DFT results

transfer of one hydrogen atom from CH4* to the surface, leaving CH3*, on CoAl(110) (Al/Co-terminated, 4.4 preadsorbed AlCl/nm²), 0.91 nm² surface supercell by RPBE//rev-vdW-DF2 → reverse activation energy relative to the separately adsorbed products 0.80 eV, transition-state energy referenced to the vapour-phase reactant 1.04 eV, transition-state destabilization relative to the clean surface, both energies referenced to the gas (positive = less stable) 0.06 eV
inward diffusion of S at the Si/Ti-terminated C54-TiSi2(131) surface, axes a < b < c, 1.4 S atoms/nm², from its most stable site on the surface to that 2.15 to 4.3 Å deep by BEEF-vdW on rescaled rev-vdW-DF2 geometries (remark: not checked against measurements; the saddle leads to a state with a displaced host atom) → overall activation barrier Ea (not ZPE-corrected) 5.41 eV
shorted thin-film capacitor of wurtzite-structured Al0.67Sc0.33N(0001) with Ti-terminated TiN(111) as top and bottom electrodes, 8 cation planes thick, ordered alloy with zigzag chains of the rarer cation, rock-salt TiN strained to fit the film, abrupt single-domain model, polarized from bottom to top, with one added H atom in the layer of cation plane 6 from the bottom, one per 55 Å², neutral cell, planes counted from the interface that the polarization points away from by r2SCAN+rVV10 (remark: not checked against measurements; the electrode is strained by up to 5.6%) → cation–anion polar displacement along the film normal in cation plane 1 0.60 Å, cation–anion polar displacement along the film normal in cation plane 2 0.49 Å, cation–anion polar displacement along the film normal in cation plane 3 0.49 Å, cation–anion polar displacement along the film normal in cation plane 4 0.50 Å, cation–anion polar displacement along the film normal in cation plane 5 0.49 Å, cation–anion polar displacement along the film normal in cation plane 6 0.59 Å
(V_O + H) near the interface of amorphous SiO2 with overlying orthorhombic Hf0.5Zr0.5O2(100), located 1.8 Å inside the orthorhombic Hf0.5Zr0.5O2 layer from interface 2 by r²SCAN (remark: one site in one model; the passivant doesn't stay bonded at the defect; its depth differs with its charge; this method missed its lab check) → d(O-H), q = +3 0.968 Å, harmonic wavenumber of the O-H stretching vibration for charge state +3 3695 cm⁻¹, O-H stretch wavenumber with anharmonic correction, charge +3 3506 cm⁻¹, harmonic ν(O-D) at q = +3 2690 cm⁻¹, anharmonic O-D LVM wavenumber, q = +3 2589 cm⁻¹
SiO2 on Si0.75Ge0.25(110) biaxially strained to the Si lattice constant, O atom (bonded to 2 Si at 1.60 to 1.67 Å with an angle of 140°; 3.3 Å from the defect's centre; 0.4 Å into the amorphous SiO2 from the interface) at a Si dangling bond (backed by three Si, a centre of the Pb family) (charge -1; 0.6 Å into the Si0.75Ge0.25 from the interface) in a stack by HSE06 ΔSCF (remark: atoms' shifts narrowly missed their lab check; one small model of the interface) → O 1s core-level shift relative to the same atom in the defect-free structure -0.56 eV
gas-phase oxidative addition Ru(acac)2(CO) + CH3OH → RuH(CH3O)(acac)2(CO), acac: acetylacetonate by ωB97X-D3(BJ) (remark: a species has a lower, rearranged form) → d(O–H) of the broken bond in the product 3.45 Å, Mayer bond order of the broken O-H bond in the product 0.04, Ru–O internuclear separation for the product's new bond 1.92 Å, Mayer bond order (MBO) of the newly formed Ru–O bond in the product 0.83, Ru–H internuclear separation for the product's new bond 1.64 Å, Mayer bond order (MBO) of the newly formed Ru–H bond in the product 0.56
H_i defect in amorphous In-Sn oxide, cation ratio In:Sn = 5:1 by r²SCAN (remark: a learned potential made the glass; not checked against measurements; the RPA puts such levels lower in energy) → standard deviation across samples of the (+1/-1) charge transition level, using the most stable site for each charge state (hydride only for charge -1) 0.13 eV
a-GaZnO (Ga:Zn = 5:1), Ga atom (bonded to 4 O; 3.76 Å from the defect) at interstitial H (charge -1; as a hydroxyl; nearest metals Ga at 2.4 Å, Ga at 2.5 Å, Ga at 2.6 Å, Ga at 3.1 Å and Ga at 3.2 Å) by r²SCAN (remark: not checked against measurements; a learned potential made the glass; metals trap two of the electrons; includes a lasting rearrangement of the glass; without the cell's charged background, about 0.2 eV higher per unit of positive charge; with the core hole its sign may differ) → initial-state Ga 1s core-level shift (CLS) from the mean Ga binding energy in the defect-free film 0.28 eV, change in the atom's initial-state Ga 1s binding energy on introducing the defect 0.01 eV
monoclinic HfO2 (P21/c), La on Hf's site next to interstitial Cu, charge -1, spin 1/2, about C1 symmetry, nucleus: Hf with 7 O at 2.10 to 2.26 Å and 1 Cu at 2.69 Å, 2.69 Å from the atom with the most spin by PBEsol on HSE06 geometries (remark: hardly checked against measurements for such a metal; this charge is never the stable one; the orbital term is left out, and may be large; the isotropic part lacks core polarization) → isotropic component of the ¹⁷⁷Hf hyperfine tensor 0.88 MHz, ¹⁷⁷Hf dipolar HFC A_dip (A∥ = A_iso + 2A_dip) 3.33 MHz
AlN, Ga_{Al}-S_{N}, charge 0, spin 1/2, about Cs symmetry, nucleus: N with 4 Al at 1.86 to 1.90 Å, 3.21 Å from the atom with the most spin by r2SCAN on HSE06 geometries → e²Qq/h (¹⁴N) -0.18 MHz, spin-up minus spin-down electron count in the atom's Voronoi cell 0.047 electrons
aqueous-phase conversion of [Ta(C2O4)(OH)4]⁻ to [Ta(C2O4)2(OH)2(H2O)]⁻ by C2H2O4 with release of H2O, ligand, in any protonation state: oxalate by ωB97M-V/C-PCM//B3LYP-D4 with no outer waters (remark: not checked against measurements, and ωB97M-V/SMD's mean absolute error on binding constants is 9.3 log units) → base-10 logarithm of the equilibrium constant at 25 °C 5.8
4H-SiC(000-1), with one H on each top C atom, after replacing 6.1 H per nm² by F, 0.98 nm² cell by rev-vdW-DF2//r2SCAN+rVV10 (remark: a rebuilt layer, which a real surface needn't reach; on the hexagonally stacked one of this polytype's two terraces; r2SCAN+rVV10 missed its lab check on level shifts) → surface-modification-induced change in vacuum level relative to the electrostatic potential at the slab center 2.20 eV
the aqueous equilibrium [Sr(H2O)9]²⁺ + C4H4O6²⁻ ⇌ [Sr(C4H4O6)(H2O)6] + 3 H2O, ligand, in any protonation state: L-tartrate by ωB97M-V/SMD//B3LYP-D4 with no outer waters (remark: this method missed its lab check; the method's mean absolute error on like measurements is 9.3 log units) → log K for binding at 25 °C 5.2, ΔrG⦵(25 °C) -29.9 kJ mol⁻¹
amorphous Ga-Zn oxide (Ga:Zn = 2:1), O atom (bonded to 3 Ga; 3.35 Å from the defect) at an O vacancy holding one H (charge -1; as H on metal; the missing O was bonded to 2 Ga and 1 Zn; nearest metals Zn at 1.8 Å, Ga at 1.8 Å, Ga at 2.4 Å, Ga at 3.0 Å and Ga at 3.2 Å) by HSE06 on r2SCAN geometries (remark: such values missed their lab check; a learned potential made the glass; it may ionize in a larger cell; metals trap two of the electrons) → electric quadrupole coupling constant C_Q of the O-17 nucleus 4.20 MHz
amorphous indium gallium zinc oxide with an atomic ratio of In:Ga:Zn = 1:2:1, O atom (neighbours Ga at 1.81 Å (which has 4 O), Ga at 1.86 Å (4 O), In at 2.21 Å (4 O); 2.58 Å from the defect) at an O vacancy holding two H (charge 0; as two H on metals; the missing O was bonded to 1 In, 1 Ga and 1 Zn; nearest metals Zn at 1.8 Å, Ga at 2.1 Å, In at 2.6 Å, Ga at 3.1 Å and Ga at 3.2 Å) by LAK ΔSCF on r2SCAN geometries (remark: not checked against measurements; a learned potential made the glass) → EB(O 1s) − ⟨EB(O 1s, defect-free film)⟩ 0.08 eV
the gas-phase ligand exchange MoO2Br2 + In(CH3)3 → MoO2(CH3)Br + In(CH3)2Br by ωB97X-D3(BJ) → ΔS‡ for the singlet path at 298 K and a pressure of 1 bar, referenced to separated reactants -194.4 J/(mol K), ZPE contribution to the activation enthalpy ΔH‡ relative to separated reactants, singlet path 5.1 kJ mol⁻¹
planar-constrained hexagonal h-Al0.75Sc0.25N with 4.17% of the cations replaced by Zn and 4.17% by Si, relaxed lattice parameters and positions (zero stress), one Al32Sc12Si2Zn2N48 SQS, no configurational averaging by LDA (remark: not checked against measurements) → unit-cell parameter a 3.371 Å, c 4.210 Å
gas-phase formation of BClI2 and HCl from BCl2I and HI by protonolysis by ωB97X-D3(BJ) → entropy change of the reaction at 298 K and 1 bar -0.5 J/(mol K), ΔZPVE from reactants to products 1.3 kJ mol⁻¹
GeH4/Ge(100)-(2×1) with OH and H on opposite ends of each dimer and every OH on the same side of the row, adsorbed as the whole molecule, 0.78 per square nanometre by HSE06-D3//r2SCAN+rVV10 (remark: not checked against measurements) → adsorption energy, negative when adsorption is favourable -0.36 eV
a-SiO2 terminated by OH at an areal density of 4.1 nm⁻², band of the Si-O stretch of O bonded to Hf and Si (mixed with the symmetric Hf-O stretch of O bonded to Hf and Si; motion of the slab's own bonds; the higher in wavenumber of 2 such; one mode per cell) at the reacting site before the step (O)2HfCl2* + H2O → (O)2HfCl(OH)* + HCl (earlier: HfCl4 binds at O-H and loses Cl as HCl, then the grafted group loses Cl as HCl to another O-H), 1.5 nm² supercell by HSE06-D3(BJ) (remark: one small patch, and a learned potential made the glass) → average length of the stretching bonds 1.594 Å
hydroxylated α-Al2O3(0001), with 15.3 bridging OH per nm², reaction O-H* + O-TaCl4* → (O)2TaCl3* + HCl (later ligand exchange; following O-H* + TaCl5 → O-TaCl4* + HCl; the grafted Ta is bonded to one O and two OH of the surface), 1.37 nm² cell by RPBE//r2SCAN+rVV10 (remark: r2SCAN+rVV10 missed its lab check on barriers; a higher saddle may lie on the way) → forward reaction barrier, Ea,fwd 0.45 eV, reverse reaction barrier relative to the adsorbed product state 0.41 eV, overall reaction barrier, maximum energy rise from any state to a subsequent state, including product desorption 0.45 eV
bare rutile GeO2(110), ordered monolayer of the amine C4H11N (R-NH2 → RNH2*, R = butyl), 4.2 × 10¹⁴ molecules/cm², 3 per cell by BEEF-vdW on rev-vdW-DF2 geometries (remark: not checked against measurements; sensitive to the slab's thickness; not every molecule is bonded to the surface) → energy of reaction per attached molecule starting from the unfunctionalised substrate and the gas (negative if downhill) -1.33 eV
hafnon (HfSiO4), Ti_{Hf}-V_{O}, charge +1, spin 1/2, about Cs symmetry, nucleus: O with 1 Si at 1.62 Å, 1 Hf at 2.09 Å and 1 Ti at 2.16 Å, 2.16 Å from the atom with the most spin, mean of 2 alike by HSE06 → a_iso(¹⁷O) 1.38 MHz, axial component of the ¹⁷O hyperfine tensor, (A∥ − A_iso)/2 -1.61 MHz, spin-up minus spin-down electron count in the atom's Voronoi cell 0.008 electrons
transition state in the aqueous cleavage of the Hf-N bond of HfF3-NHHf(OH)3 (a cluster model of the oxidised surface of a nitride of Hf) by water, 3 further explicit waters, in pure water, hydrolysis; at this point: Hf-N breaks by B3LYP-D4/C-PCM → internuclear distance of the scissile Hf–N bond to the leaving group 3.513 Å, modulus of the imaginary frequency ωi 72 cm⁻¹
an extra Sb atom in amorphous W39Si23N38, relaxed from the largest voids, mean over sites by r²SCAN (remark: this method missed its lab check; a learned potential made the glass; the glass settled further at some sites; single hops understate the barrier to diffusion) → min Em (single hop) 2.19 eV, saddle-point solution energy of the lowest-barrier hop vs. bulk Sb 3.69 eV
interstitial F atom beneath the NiAl(100) surface with Al termination, F in its lowest-energy position at 2.15–4.3 Å depth, 1.5 atoms nm⁻² by BEEF-vdW on rescaled rev-vdW-DF2 geometries (remark: the same calculation in rev-vdW-DF2 missed its lab check on pure metals) → E_rel with respect to F_ads 5.03 eV
gas-phase dissociative electron attachment e⁻ + Te(OH)(OtBu) → Te(OH)⁻ + OtBu by r2SCAN-D4//ωB97X-D3(BJ) (remark: not checked against measurements) → thermodynamic energy threshold E_thr at 0 K 0.58 eV
interstitial H near the interface of amorphous Al2O3 on monolayer WSe2, 0.4 Å into the monolayer WSe2 from interface 2, bonded to 1 O at charge +1, bonded to 2 Al at charge -1 by HSE06+D3(BJ) (remark: one site in one model; this method missed its lab check) → Fermi contact coupling of 183W at the atom carrying the most spin, charge state 0 30.6 MHz
amorphous indium gallium zinc oxide with an atomic ratio of In:Ga:Zn = 5:1:6, O atom (bonded to 2 In and 2 Zn; 2.91 Å from the defect) at an O vacancy holding one H (charge -1; as H on metal; the missing O was bonded to 4 In; nearest metals In at 1.5 Å, In at 2.1 Å, In at 2.2 Å, In at 2.5 Å and Zn at 3.7 Å) by r²SCAN (remark: not checked against measurements; a learned potential made the glass; it may ionize in a larger cell; metals trap two of the electrons, and in HSE06 such forms are almost never as stable as charge +1; without the cell's charged background, about 0.2 eV higher per unit of positive charge; with the core hole its sign may differ) → initial-state O 1s core-level shift (CLS) from the mean O binding energy in the defect-free film 0.26 eV, change in the atom's initial-state O 1s binding energy on introducing the defect 0.17 eV
gas-phase formation of PtI2(CO)2 and CH4 from Pt(CH3)I(CO)2 and HI by protonolysis by ωB97X-D3(BJ) → Pt-I bond length in the first product (bond formed by the reaction) 2.59 Å, BO_Mayer(Pt–I) of the new bond in product 1 0.78, q_Hirshfeld(Pt) in product 1 0.19 e, H-C bond length in the second product (bond formed by the reaction) 1.10 Å, MBO of the newly formed H–C bond in product 2 1.00
tetragonal (P42/nmc) ZrO2 with Ba on 6.25% of the cation sites and Nb on 12.5% of the cation sites, stress-free, one quasi-random Zr26Nb4Ba2O64 cell by r2SCAN+rVV10 (remark: the tetragonal cell is distorted, and is tetragonal only on average) → density 5.963 g/cm³
amorphous InGaZnO4 (a-InGaZnO4), In atom (bonded to 6 O; 2.66 Å from the defect) at interstitial H (charge +1; as a hydroxyl; nearest metals Zn at 2.6 Å, In at 2.6 Å, Ga at 2.6 Å, In at 2.7 Å and Zn at 2.8 Å) by r²SCAN (remark: not checked against measurements; a learned potential made the glass; includes a lasting rearrangement of the glass; without the cell's charged background, about 0.2 eV higher per unit of positive charge; with the core hole its sign may differ) → initial-state In 1s core-level shift (CLS) from the mean In binding energy in the defect-free film -0.35 eV, change in the atom's initial-state In 1s binding energy on introducing the defect -0.07 eV